When a tantalum interstitial defect in cubic BAs is calculated with DD-RSH-CAM (remark: a lower state may be missing; this method missed its lab check on levels), the no-phonon line energy for hole trapping by the defect in charge state 0 is 0.97 eV, the Franck–Condon shift for hole capture at charge 0 is 0.06 eV, the E_em (radiative h⁺ capture, initial charge 0) is 0.90 eV and the full width at half maximum of the emission band at room temperature for hole capture at charge 0 is 0.13 eV.

When Na on B's site in Al7BN8 (space group Cm) (an ordered alloy) is calculated with HSE06, the ZPL of the conduction-band-to-defect transition (initial charge state -1) is 3.77 eV, the lattice reorganization energy λ (e⁻ capture, initial q = -1) is 0.78 eV, the mean energy of the phonons coupled to electron capture by a center of charge -1 is 82 meV, the lower bound on the electron–phonon coupling strength (Huang–Rhys S) for electron capture at defect charge -1 is 9.5, the classical barrier for nonradiative electron capture in the -1 charge state is 2.89 eV and the PL band maximum ħω_max for radiative capture of a CBM electron in charge state -1 is 3.00 eV.

We ran HSE06 on silver at the cadmium position in cadmoselite (CdSe) and found that its ZPL of the conduction-band-to-defect transition (initial charge state 0) is 1.20 eV, its lattice reorganization energy λ (e⁻ capture, initial q = 0) is 0.16 eV, its PL band maximum ħω_max for radiative capture of a CBM electron in charge state 0 is 1.04 eV and its photoluminescence linewidth at room temperature for recombination of a conduction-band electron with the defect in charge state 0 is 0.21 eV.

We ran r2SCAN with HSE06 band edges on titanium at the silicon position in alpha-Si3N4 (space group P31c) (on the 6c site with 4 N neighbours at a mean 1.74 Å) (remark: may be too deep; this method missed its lab check on levels) and found that its no-phonon line energy for hole trapping by the defect in charge state -1 is 4.18 eV, its Franck–Condon shift for hole capture at charge -1 is 0.73 eV, its mean phonon energy E_ph for capture of a hole by the -1 charge state is 106 meV, its lower bound on the HR factor for hole capture at charge -1 is 6.9, its classical hole capture barrier (q = -1) is 4.11 eV and its full width at half maximum of the emission band at room temperature for hole capture at charge -1 is 0.66 eV.

When a nickel interstitial defect in diamond (C) is calculated with r2SCAN with HSE06 band edges (remark: a lower state may be missing), the ZPL of the conduction-band-to-defect transition (initial charge state +1) is 4.54 eV, the lattice reorganization energy λ (e⁻ capture, initial q = +1) is 0.47 eV, the mean energy of the phonons coupled to electron capture by a center of charge +1 is 50 meV, the lower bound on the electron–phonon coupling strength (Huang–Rhys S) for electron capture at defect charge +1 is 9.6, the classical barrier for nonradiative electron capture in the +1 charge state is 8.71 eV and the photoluminescence linewidth at room temperature for recombination of a conduction-band electron with the defect in charge state +1 is 0.42 eV.

When a manganese interstitial defect in 2H-MoS2 (space group P63/mmc) is calculated with r2SCAN+rVV10 with HSE06 band edges (remark: a lower state may be missing; a charge may not be stable), the no-phonon line energy for hole trapping by the defect in charge state +1 is 1.20 eV, the Franck–Condon shift for hole capture at charge +1 is 0.04 eV and the full width at half maximum of the emission band at room temperature for hole capture at charge +1 is 0.11 eV.

We ran DD-RSH-CAM on gadolinium at the niobium position in ζ-Nb2O5 and found that its ZPL of the conduction-band-to-defect transition (initial charge state -1) is 2.98 eV, its lattice reorganization energy λ (e⁻ capture, initial q = -1) is 1.79 eV, its mean energy of the phonons coupled to electron capture by a center of charge -1 is 54 meV, its lower bound on the electron–phonon coupling strength (Huang–Rhys S) for electron capture at defect charge -1 is 33.3, its classical barrier for nonradiative electron capture in the -1 charge state is 0.20 eV and its PL band maximum ħω_max for radiative capture of a CBM electron in charge state -1 is 1.19 eV.

When platinum on a lattice site in Si is calculated with DD-RSH-CAM (remark: not converged with the cell's size), the ZPL of the conduction-band-to-defect transition (initial charge state +1) is 0.73 eV.